DFT results

bare Ru(0001) slab, reaction HfCp(NMe2)3 → Hf(C5H5)(NMe2)2* + NMe2* (HfCp(NMe2)3 = (cyclopentadienyl)tris(dimethylamido)hafnium) at a full inhibitor layer of butanoic acid (bound by nPrCOOH → C4H7O2* + ½ H2; 6.3 per nm²), cell footprint 1.57 nm², gas pressure set to 10 Pa | transition-state theory on rev-vdW-DF2//r2SCAN+rVV10 (remark: not checked against measurements; a surface atom is drawn up, over an unknown barrier; an inhibitor lifts off the surface, over an unknown barrier; from a constrained structure, not a true saddle; includes a rearrangement of the surface; its electronic state is in doubt; the final products' energy is unknown; the inhibitors move aside, over an unknown barrier; with estimated vibrations) | log10 of the net rate per site in s⁻¹, ignoring competing reactions (150 °C) -73.8 | log10 of the net rate per site in s⁻¹, ignoring competing reactions (250 °C) -61.1 | log10 of the net rate per site in s⁻¹, ignoring competing reactions (350 °C) -52.4
methylated a-SiO2 (SiOCH model) with 2.8 Si-CH3 and 1.4 OH per nm², reaction O-H* + HfCp(OMe)3 → O-Hf(OMe)3* + CpH (HfCp(OMe)3 = (cyclopentadienyl)trimethoxohafnium), cell footprint 1.45 nm², gas pressure set to 10 Pa | transition-state theory on HSE06-D3(BJ)//r2SCAN+rVV10 (remark: r2SCAN+rVV10 missed its lab check on sticking probabilities; one patch of a glass that a learned potential made; the slab may have a lower form; with estimated vibrations) | log10 of the net rate per site in s⁻¹, ignoring competing reactions (150 °C) -3.7 | log10 of the net rate per site in s⁻¹, ignoring competing reactions (250 °C) -3.9 | log10 of the net rate per site in s⁻¹, ignoring competing reactions (350 °C) -4.0 | log10 of the net rate per site in s⁻¹, ignoring competing reactions (450 °C) -4.1
OH-terminated amorphous HfO2 (6.7 OH nm⁻²), reaction O-H* + HfCl4 → O-HfCl3* + HCl at a full inhibitor layer of trimethoxy(propyl)silane (bound by Si(nPr)(OMe)3 + H* → SiC5H13O2* + CH4O; 2.5 per nm²), cell footprint 1.19 nm², gas pressure set to 10 Pa | transition-state theory on HSE06-D3(BJ)//r2SCAN+rVV10 (remark: not checked against measurements; from a constrained structure, not a true saddle; one patch of a glass that a learned potential made; the true top may be higher; with estimated vibrations) | log10 of the net rate per site in s⁻¹, ignoring competing reactions (150 °C) -7.0 | log10 of the net rate per site in s⁻¹, ignoring competing reactions (250 °C) -5.8 | log10 of the net rate per site in s⁻¹, ignoring competing reactions (350 °C) -5.1
bare Cu(111) slab, reaction Ta(NMe2)5 → Ta(NMe2)4* + NMe2* (Ta(NMe2)5 = pentakis(dimethylamido)tantalum) at a full inhibitor layer of acetic acid (bound by AcOH → C2H3O2* + ½ H2; 6.7 per nm²), cell footprint 1.48 nm², gas pressure set to 10 Pa | transition-state theory on rev-vdW-DF2//r2SCAN+rVV10 (remark: not checked against measurements; a product has no bond to the surface, and might desorb; a surface atom is drawn up, over an unknown barrier; from a constrained structure, not a true saddle; the inhibitors move aside, over an unknown barrier; the product can fall back, so it assumes a further step that takes 1 s; with estimated vibrations) | log10 of the net rate per site in s⁻¹, ignoring competing reactions (150 °C) -34.8 | log10 of the net rate per site in s⁻¹, ignoring competing reactions (250 °C) -31.0 | log10 of the net rate per site in s⁻¹, ignoring competing reactions (350 °C) -28.4
bare (100) face of TiN, reaction [CH3O]* + Hf(NMe2)4 → NMe2* + [CH3O]Hf(NMe2)3 (Hf(NMe2)4 = tetrakis(dimethylamido)hafnium) at a full inhibitor layer of trimethoxy(propyl)silane (bound by Si(nPr)(OMe)3 → SiC5H13O2* + CH3O*; 1.7 per nm²), less one molecule per cell,, cell footprint 1.78 nm², gas pressure set to 10 Pa | transition-state theory on rev-vdW-DF2//r2SCAN+rVV10 (remark: not checked against measurements; from a constrained structure, not a true saddle; in the adsorbed product the ligand only bridges to the surface; its electronic state is in doubt; the constraint may raise the top; the products lie above the transition state; with estimated vibrations) | log10 of the net rate per site in s⁻¹, ignoring competing reactions (150 °C) -3.0 | log10 of the net rate per site in s⁻¹, ignoring competing reactions (250 °C) -3.9 | log10 of the net rate per site in s⁻¹, ignoring competing reactions (350 °C) -4.4
OH-terminated amorphous Al2O3 (7.2 OH nm⁻²), reaction O-H* + MoO2Br2 → O-MoO2Br* + HBr at a full inhibitor layer of bis(dimethylamino)dimethylsilane (bound by SiMe2(NMe2)2 + H* → SiC4H12N* + C2H7N; 1.8 per nm²), cell footprint 1.11 nm², gas pressure set to 10 Pa | transition-state theory on optB88-vdW//r2SCAN+rVV10 (remark: not checked against measurements; an unconfirmed saddle; one patch of a glass that a learned potential made; the slab has a lower form; with estimated vibrations) | log10 of the net rate per site in s⁻¹, ignoring competing reactions (250 °C) 2.9 | log10 of the net rate per site in s⁻¹, ignoring competing reactions (400 °C) 2.1 | log10 of the net rate per site in s⁻¹, ignoring competing reactions (550 °C) 1.7
a-Si3N4 with 4.3 NH2/nm² and 4.3 NH/nm², reaction NH2* + ethanedithiol → C2H5S2* + NH3 (ethanedithiol = 1,2-ethanedithiol), cell footprint 1.16 nm², gas pressure set to 10 Pa | transition-state theory on r2SCAN+rVV10 (remark: this method missed its lab check on sticking probabilities; a higher saddle may lie on the way; its edge-sharing tetrahedra may be unusually reactive; one patch of a glass that a learned potential made; the saddle covers only part of the step; the slab has a lower form) | log10 of the net rate per site in s⁻¹, ignoring competing reactions (150 °C) -4.3 | log10 of the net rate per site in s⁻¹, ignoring competing reactions (250 °C) -3.8 | log10 of the net rate per site in s⁻¹, ignoring competing reactions (350 °C) -3.4 | log10 of the net rate per site in s⁻¹, ignoring competing reactions (450 °C) -3.1
bare W(110), reaction Mo(C6H6)2 → C12H11Mo* + H* (by C-H scission) at a full inhibitor layer of butanethiol (bound by BuSH → C4H9* + S* + ½ H2; 2.7 per nm²), less one molecule per cell,, 1.48 nm² cell, gas at 10 Pa | transition-state theory on r2SCAN+rVV10 (remark: not checked against measurements; a by-product's leaving isn't counted; a higher saddle may lie on the way; a spectator ligand has slipped on or left its metal; a structure isn't fully relaxed; an unconfirmed saddle; assumes that the H is carried off; other bonds change too; the inhibitors move aside, over an unknown barrier; with estimated vibrations) | log10 of the net rate per site in s⁻¹, ignoring competing reactions (150 °C) 4.2 | log10 of the net rate per site in s⁻¹, ignoring competing reactions (250 °C) 4.2 | log10 of the net rate per site in s⁻¹, ignoring competing reactions (350 °C) 4.1